First-principles data

ordered Mg₀.₅Zn₀.₅Se (P3m1) was studied in DFT-PBE, where its energy of formation equals -0.97 eV per atom.

Within MACE-MPA-0+D3(BJ) (machine-learned potential), Ba₂ZrSnO₆ (P4/mmm) is found to have an energy of formation of -2.97 eV per atom.

Within DFT-PBE, Y₂PTe₂S (P-3m1) is found to have an energy of formation of -0.85 eV per atom.

Within PET-OMat-S (machine-learned potential), ordered Ta₀.₇₅Nb₀.₂₅N (C2/m) is found to have an energy of formation of -1.10 eV per atom.

MoReS4 (P-6m2) was studied in rev-vdW-DF2, where its energy of formation equals -0.71 eV per atom.

PbCdSe₂ (P3m1) was studied in rSCAN, where its energy of formation equals -0.57 eV per atom.

Within WC, ZnGeS2 (R-3m) is found to have an energy of formation of -0.56 eV per atom.

ordered Sr₃Sn₀.₅Ge₀.₅O (Pmma) (Pmma configuration, 67% heteroatomic pairs) was studied in optB88-vdW (remark: doubtful: it includes the strain energy of another functional's geometry), where its energy of formation equals -1.80 eV per atom.

Within LAK, HfVN₂ (P4/mmm) (remark: doubtful: it includes the strain energy of another functional's geometry) is found to have an energy of formation of -1.53 eV per atom.

Within DFT-PBEsol, NiCo₂AgAl₂ (P-4m2) is found to have an energy of formation of 0.33 eV per atom.

Within SevenNet-l3i5 (machine-learned potential), ordered ZnS₀.₇₅Se₀.₂₅ (P3m1) is found to have an energy of formation of -0.78 eV per atom.

Within DFT-PBE, hexagonal Co2Ge (P63/mmc) (remark: doubtful) is found to have an energy of formation of -0.04 eV per atom.

ZnNTe₃ (C2/m) was studied in vdW-DF-cx (remark: doubtful: it includes the strain energy of another functional's geometry), where its energy of formation equals 0.34 eV per atom.

Bi₂Sb₄SeTe₈ (Cm) was studied in PET-OMat-S+D3(BJ) (machine-learned potential), where its energy of formation equals -0.17 eV per atom.

Within PBE+U, BaErVO4 (P212121) is found to have an energy of formation of -3.07 eV per atom.

ordered CaZr₀.₅Ti₀.₅O₃ (I4/m) was studied in DFT (r2SCAN) (remark: doubtful: it includes the strain energy of another functional's geometry), where its energy of formation equals -3.51 eV per atom.

TaSbO₅ (P2/m) was studied in DFT-PBE, where its energy of formation equals -2.01 eV per atom.

ZrTaAlC (P-6m2) was studied in DFT (LDA), where its energy of formation equals -0.68 eV per atom.

CaOsO₂Te (P4/mmm) was studied in DFT-PBE, where its energy of formation equals -0.78 eV per atom.

Within DFT (r2SCAN), Ti₃Mo₂Cu₅ (P3m1) is found to have an energy of formation of 0.20 eV per atom.

ZrReS2Te2 (P-6m2) was studied in DFT-PBEsol (remark: doubtful: it includes the strain energy of another functional's geometry), where its energy of formation equals -0.42 eV per atom.

Zr₃Ti₂Ge₃ (P6₃/mcm) was studied in DFT-PBE (remark: doubtful: it includes the strain energy of another functional's geometry), where its energy of formation equals -0.80 eV per atom.

Within PBE+D3(BJ)+SOC, Ga₃N₂P (Amm2) (remark: doubtful: it includes the strain energy of another functional's geometry) is found to have an energy of formation of 0.06 eV per atom.

Within DFT (LDA), Al₃PAs₂ (P3m1) is found to have an energy of formation of -0.51 eV per atom.